Crystal & Symmetry & Case & Functional & Remark & VBM depth below vacuum [eV] \\
\hline
DyAlO3 & Pnma & (100) surface, ending in 2 O over Dy, from the bulk band edges & HSE06 & 4f levels left out & 7.83 \\
C14H14Cl2N4Zn & P21 & (100) surface, ending in H (out of CH2) over H (out of NH), H, half a plane of C, C, N (out of NH), Cl, CH (out of CH2) and CH3, from the bulk band edges & HSE06 & - & 6.31 \\
Sc$_{3}$AlO$_{6}$ (scandium aluminum oxide) & R-3 & (21-34) surface, outermost layer ScO, subsurface ScO$_{2}$, from the bulk band edges & r2SCAN & - & 6.29 \\
Ca3Si2O7 & P21/c & (001) surface, ending in O over Ca and SiO2, from the bulk band edges & HSE06 & - & 6.92 \\
Pd$_{3}$As$_{2}$O$_{8}$(11-1) & P-1 & outermost layer O, subsurface O and As, from the bulk band edges & HSE06 & - & 7.18 \\
MgSc$_{2}$O$_{4}$ (magnesium scandium oxide) & Fd-3m & (111) surface, outermost layer half a plane of Sc, subsurface Mg, from the bulk band edges & HSE06 & - & 5.23 \\
AgBa$_{2}$TeO$_{6}$(101) & I4/m & outermost layer O, subsurface Ba, O and O, from the bulk band edges & HSE06 & - & 6.44 \\
PdK$_{2}$S$_{8}$O$_{26}$(-111) & P-1 & outermost layer half a plane of O, subsurface O, from the bulk band edges & r2SCAN & - & 7.71 \\
SnGeTe$_{2}$(10-11) & R-3m & outermost layer half a plane of Ge, subsurface Te, from the bulk band edges & r2SCAN+rVV10 & - & 4.24 \\
Ba$_{2}$SrCaSe$_{4}$ (barium strontium calcium selenide) & P2/m & (20-1) surface, outermost layer half a plane of SrCa, subsurface Se, from the bulk band edges & HSE06 & - & 4.36 \\
MnF$_{5}$ (manganese fluoride) & P2$_{1}$ & (021) surface, outermost layer F, subsurface half a plane of F, F, F (out of MnF), half a plane of F, Mn, half a plane of F, F, MnF$_{3}$ (out of MnF$_{4}$) and F, from the bulk band edges & HSE06 & The electron affinity lies outside the usual range, so it may be wrong & 11.43 \\
AGS(010) & Pna2$_{1}$ & outermost layer S, subsurface AgGa, from the bulk band edges & HSE06 & - & 6.63 \\
Tutton salt Rb$_{2}$Ni(SeO$_{4}$)$_{2}$·6H$_{2}$O(010) & - & outermost layer O, subsurface OH, from the bulk band edges & r2SCAN+U & - & 6.84 \\
SrBa$_{2}$BN$_{3}$(101) & P4/mmm & outermost layer half a plane of Sr, subsurface Ba, from the bulk band edges & r2SCAN & The ionisation energy lies outside the usual range, so it may be wrong & 1.21 \\
VSrHTeO$_{6}$(001) & P2$_{1}$/c & outermost layer O, subsurface O and Sr, from the bulk band edges & HSE06 & - & 7.68 \\
Cs$_{3}$YF$_{6}$ (cesium yttrium fluoride) & I4/mmm & (112) surface, outermost layer F, subsurface 2 F, from the bulk band edges & HSE06 & - & 8.42 \\